the gas-phase ion-pair formation e⁻ + RhOBr2 → RhBr2⁺ + O⁻ + e⁻
functional: CCSD(T)//ωB97X-D3(BJ)
remark: not checked against measurements; some of this molecule's thresholds have a large triples correction; a ground state's spin is unsure
thermochemical threshold E$_{th}$(0 K): 11.90 eV

F-terminated amorphous Al$_2$O$_3$ (7.2 F nm⁻²), Cl atom (bonded to B, and to Al of the surface; Cl-B 2.08 Å, Cl-surface Al 2.25 Å) of intact adsorbed BCl3, coverage = 0.90/nm2
functional: r²SCAN ΔSCF on r²SCAN+rVV10 geometries
remark: its lab check passed, but had no case like this; one small patch, and a learned potential made the glass; the surface is metastable, as it has a lower form; partly dissociated, with a bond stretched by over 18%; at best metastable, as a reacted form is lower; a bond of the surface opens
Cl 2p3/2 binding energy (referenced to the vacuum level of the adsorbate-free surface, calibrated to one measured line): 206.18 eV

monoclinic La$_7$Os$_4$C$_9$ in #12, r2SCAN-relaxed structure, b < c < a
functional: PBEsol + Boltzmann transport with a constant mean free path
remark: the same calculation in r2SCAN missed its lab check
Hall carrier density at 295 K from the absolute value of the average Hall coefficient: 0.529 ×10²² cm⁻³
μ$_H$/λ at 295 K (mean free path λ in nm): 2.33 cm²/Vs

an isolated pair of neutral Cd and Sn atoms, lowest electronic state found, head-on collision, by centre-of-mass energy
functional: scalar-relativistic r²SCAN
remark: not checked against measurements
closest-approach distance at 1 eV: 2.162 Å
closest-approach distance at 3 eV: 2.005 Å
closest-approach distance at 10 eV: 1.763 Å
closest-approach distance at 30 eV: 1.512 Å
closest-approach distance at 100 eV: 1.235 Å
closest-approach distance at 300 eV: 0.980 Å

a-In–Ga–Zn–O with cation ratio In:Ga:Zn = 1:4:1, O atom (bonded to 3 Ga; 3.87 Å from the defect) at interstitial H (charge -1; as H on metal; nearest metals Ga at 1.6 Å, Ga at 1.7 Å, Ga at 2.9 Å, Ga at 3.1 Å and Ga at 3.2 Å)
functional: LAK on r²SCAN geometries
remark: such values missed their lab check; a learned potential made the glass; usually not the lowest form at this charge
¹⁷O quadrupole coupling constant (C_Q): 4.09 MHz

amorphous SiO2 with 4.1 OH per nm², surface Si atom (bonded to 3 O, and to F of the adsorbate; 3.6 Å below the adsorbate-free surface's top heavy atom) beside reacted WF6 (split into F5W (on O) and F (on Si)), coverage 0.69 per nm²
functional: r²SCAN on r²SCAN+rVV10 geometries
remark: one small patch, and a learned potential made the glass; the surface is metastable, as it has a lower form; other products may be lower
Bader effective charge of silicon in the ground state: 3.24 e
atoms-in-molecules (AIM) charge on Si with the core vacancy present and its charge counted: 3.54 e

hcp Ru (10$\bar{1}$1)[1$\bar{2}$10] symmetric tilt grain boundary containing Hf, A = 0.66 nm² per solute
functional: DFT (r2SCAN)
remark: only its sign was checked against measurements
Δ(2γ_int) per solute atom in the Rice-Wang model, solute in the as-cleaved position (negative = embrittling): -0.32 eV
work of separation with solute minus that without, per area (solute not moved to another surface site after cleavage): -0.08 J/m^2

amorphous HfO$_2$ film surface with an areal OH density of 6.7/nm², HfCl4 adsorbed on a full inhibitor layer of iodoethane (bound by EtI → C2H5* + I*; 1.7 per nm²), less one molecule per cell,, 1.19 nm² surface unit cell
functional: r²SCAN+rVV10
remark: not checked against measurements; includes a rearrangement of the surface; one patch of a glass that a learned potential made
adsorption energy for molecular (undissociated) adsorption, negative if favorable: -2.50 eV

an isolated pair of neutral Al and In atoms, lowest electronic state found, relative to the separate atoms
functional: scalar-relativistic CCSD(T)
remark: not checked against measurements
potential energy of interaction with the atoms 0.5 Å apart: 1201.6 eV
potential energy of interaction with the atoms 0.6 Å apart: 693.3 eV
potential energy of interaction with the atoms 0.7 Å apart: 429.6 eV
potential energy of interaction with the atoms 0.8 Å apart: 274.8 eV
potential energy of interaction with the atoms 0.9 Å apart: 170.8 eV
potential energy of interaction with the atoms 1 Å apart: 107.0 eV

gaseous Mo(O2CH)2⁻, sextet, rearranged, anion of: bis(formato)molybdenum
functional: ωB97X-D3(BJ)
remark: a ground state's spin is unsure
distance between the closest pair of molybdenum and oxygen atoms: 2.151 Å

single gas-phase pair of neutral Sb and Hg atoms, lowest electronic state obtained, classical binary collision, repulsive part of the potential only, energy in the centre-of-mass frame
functional: scalar-relativistic LDA
remark: not checked against measurements
transport cross-section σ$_{tr}$ at E = 100 eV: 5.80 Å²
transport cross-section σ$_{tr}$ at E = 300 eV: 3.87 Å²
transport cross-section σ$_{tr}$ at E = 1000 eV: 2.25 Å²
transport cross-section σ$_{tr}$ at E = 3000 eV: 1.26 Å²

amorphous InGaO_x (In/Ga = 3/1), metal with a share of the trapped electrons at interstitial H (charge -1; with two electrons trapped on metals)
functional: DFT (r2SCAN)
remark: such values missed their lab check, which had only other elements; a learned potential made the glass; most sites may ionize in a larger cell; some sites aren't minima in HSE06; some sites include a lasting rearrangement of the glass; most sites are probably less stable than at charge +1
average absolute ¹¹⁵In quadrupole coupling constant C_Q for the 7 sites where In is bonded to 5 O: 192 MHz